Computed values

Within r²SCAN+D3(BJ), a Sb-on-Si substitution in ordered ZrGe1.5Si0.5N4 (R3m) (sublattice concentration 1/4) (remark: doubtful: it includes the strain energy of another functional's geometry) is found to have a substitution energy of 3.6 eV.
A Cr-on-Sn substitution in SnTa3 (Pm-3n) (sublattice concentration 1/8) was studied in DFT-r2SCAN, where its substitution energy equals 0.8 eV.